DFT results

## monoclinic Ba2RhOF6 (Cc)
r2SCAN results
B/G ratio: 2.17
longitudinal sound velocity: 4.41 km/s
transverse sound velocity: 2.36 km/s
Debye sound velocity vD: 2.63 km/s
Debye temperature: 315 K
amorphous limit of the lattice thermal conductivity: 0.82 W/m-K